Calculated properties

The (001) facet of tetragonal WSi2 in I4/mmm (15.7 Å film) was studied in PET-MAD-S 1.6 (machine-learned potential), where its E_surf equals 2.19 J/m^2.

Vanadium-site molybdenum in FeVO4-II (1 in 6) was studied in vdW-DF-cx (remark: not the ground state), where its computed energy of the lowest unoccupied state relative to the highest occupied state equals 0.000 eV.

Carbon-site phosphorus in Hf4CN3 in Pm-3m (25% P) was studied in PBE, where its lattice parameter a equals 4.606 Å, its mean distance between the dopant and its 6 nearest neighbours equals 2.429 Å and its relative change in volume per atom equals 2.937 %.

The (10-10) facet of Mn3Ni6InGa2 in P-3m1 (3.6 Å film) was studied in PBE, where its mean NN distance equals 2.387 Å, its slab thickness d between the centres of the outermost atoms equals 2.593 Å and its shortest interatomic distance d_min equals 2.308 Å.

NaLi3S2 in Fd-3m was studied in LAK, where its computed widest gap in the density of states around EF equals 4.226 eV and its computed energy of the lowest unoccupied state relative to the highest occupied state equals 4.226 eV.

The (11-20) facet of CaCN2 in R-3m (9.3 Å film) was studied in PBE, where its computed band gap Eg equals 2.75 eV.

Within PBEsol, the (001) facet of MgZn2O3 in Immm (13.5 Å film) is found to have an EA of 4.90 eV.

The (0001) surface of ScAl2N3 in P-3m1 (12.7 Å film) was studied in PBEsol, where its EA equals 1.44 eV.

Within PBE+D3(BJ), ordered In0.75Ga0.25S in P3m1 is found to have a compression modulus of 31 GPa.

The (11-20) surface of MgHgZnS3 in P3m1 (7.9 Å film) was studied in PBE, where its E_surf equals 0.41 J/m^2.

Within LDA, ordered TiSTe0.5Se0.5 in Pm (remark: doubtful: it includes the strain energy of another functional's geometry) is found to have a ΔE_mix vs. P3m1 TiSSe and P3m1 TiSTe of -0.265 meV per atom.

A neutral selenium vacancy (site 3 of 7) in ordered WS0.25Se1.75 in Pm (24-atom cell) was studied in HSE06@PBE, where its computed widest gap in the density of states around EF equals 0.917 eV and its computed energy of the lowest unoccupied state relative to the highest occupied state equals 0.917 eV.

Within PW91, the (10-10) surface of Al6SbP2As3 in P31m (6.0 Å film) (remark: doubtful: it includes the strain energy of another functional's geometry) is found to have an E_surf of 0.73 J/m^2.

GaAl2InO6 in Pm was studied in PBE (remark: doubtful), where its direction-averaged hole mass mh (harmonic mean) equals 2.093 m_0.

Within PBE, neutral carbon on the silicon site in TaSiC2 in P3m1 (36-atom cell, from the pure elements) is found to have an E_f of 4.00 eV.

Within PBEsol, neutral germanium on the tin site (site 2 of 2) in ordered Sn0.25Si0.25Ge0.5 in R3m (32-atom cell, from the pure elements) is found to have an E_f of -0.16 eV.